DFT results

C1b SnPtMn was studied in r²SCAN, where its shear modulus equals 31 GPa and its Young modulus equals 86 GPa.

cubic antiperovskite BiCa3N was studied in r²SCAN, where its shear modulus equals 52 GPa and its Young modulus equals 120 GPa.

AuInSe2 (I-42m) was studied in r²SCAN, where its shear modulus equals 9 GPa and its Young modulus equals 23 GPa.

Within r²SCAN, lithium oxide (Pnma) is found to have a shear modulus of 51 GPa and a Young modulus of 126 GPa. As measured, Li2O (Fm-3m) has a Young's modulus of 140 GPa (ceramic).

Within r2SCAN+rVV10, SiH (P-3m1) is found to have a shear modulus of 20 GPa and a Young modulus of 47 GPa.

SrBa8B6N12 (Pm-3m) was studied in r²SCAN, where its shear modulus equals 29 GPa and its Young modulus equals 76 GPa.

CaBaP4O12 (P21/c) was studied in r2SCAN+rVV10, where its shear modulus equals 26 GPa and its Young modulus equals 65 GPa.

Within r²SCAN, potassium tungstate (C2/m) is found to have a shear modulus of 10 GPa and a Young modulus of 27 GPa.

Within r2SCAN+rVV10, TiAsTe (Immm) is found to have a shear modulus of 73.4 GPa and a Young modulus of 174 GPa.

natroxalate (sodium oxalate) was studied in r2SCAN+rVV10, where its shear modulus equals 20 GPa and its Young modulus equals 53 GPa.

Within r²SCAN, RuCaO4 (P-1) is found to have a shear modulus of 40 GPa and a Young modulus of 105 GPa.

Within r2SCAN+U+rVV10, CrO(PO4) (Pnma) is found to have a shear modulus of 38 GPa and a Young modulus of 91 GPa.